Computed values

Within Boltzmann equation in r²SCAN, tetragonal Sc2IrO6 (space group P42/mnm, No. 136) (remark: without scattering by spins) is found to have a ratio of the lattice thermal conductivity in r2SCAN at 300 K in the best direction to that in the worst of 1.06, a lattice thermal conductivity in r2SCAN at 300 K in the worst direction of 13.27 W/(m K) and a mean lattice thermal conductivity at 300 K by the Boltzmann equation in r2SCAN of 13.55 W/(m K).
Within DFT (r2SCAN), cubic Ta3Al2N (space group P4132, No. 213) is found to have a volume of 14.3 Å³/atom.
The (021) surface plane of orthorhombic ScHf3 (space group Cmcm, No. 63) was studied in DFT (r2SCAN), where its surface energy equals 1.98 J/m2.
Ca2CdN2 (space group I4/mmm) was studied in r²SCAN+rVV10, where its bulk modulus equals 86 GPa.
tetragonal Mg30CdZnO32 (space group P4/mmm, No. 123) was studied in r²SCANh, of the electrons alone, at long wavelengths, where its birefringence equals 0.000 and its refractive index equals 1.739.
As measured, CsCl (Pm-3m) has an ionisation energy of 7.71 eV (photoelectric threshold). The (110) surface plane of B2 cesium chloride was studied in DFT (r2SCAN), where its ionization energy equals 5.68 eV.
tetragonal Zn5SeS4 (space group I-4, No. 82) was studied in DFT (r2SCAN), where its volume equals 20.2 Å³/atom.
Within r²SCAN with independent particles and HSEsol's gap, where absorption reaches 1 per μm, monoclinic CdZn2Te3 (space group Cc, No. 9) (gap: own, wavelength: 589, thickness: 500) is found to have a photon energy at which absorption reaches 1 per μm of 1.98 eV.
Within r²SCAN with independent particles and HSE06's gap, at 589 nm, Mg2ZnTe3 (space group Cmc21) is found to have a birefringence at 589 nm, if that lies below the direct gap of 0.029 and a refractive index at 589 nm, if that lies below the direct gap of 2.58.
Within r²SCAN, harmonic, orthorhombic Sn3SiO8 (space group Immm, No. 71) (element: Si) is found to have a lowest optical phonon at Γ (negative if imaginary) by r2SCAN of 107 cm⁻¹, a highest phonon at Γ without the LO shift by r2SCAN of 829 cm⁻¹, a lowest phonon among the waves that double the cell (negative if imaginary) by r2SCAN of 77 cm⁻¹, a most imaginary phonon (negative, or 0 if there is none) by r2SCAN of 0 cm⁻¹, a top of the phonon spectrum by r2SCAN of 853 cm⁻¹ and a mean phonon frequency by r2SCAN of 420 cm⁻¹.
Within r²SCAN+rVV10, orthorhombic La3Sb2O (space group Pnma, No. 62) is found to have a shear modulus of 34 GPa and a Young's modulus of 86 GPa.
monoclinic RhBi2 was studied in r²SCAN+rVV10, where its net magnetic moment equals 0.00 μB/atom.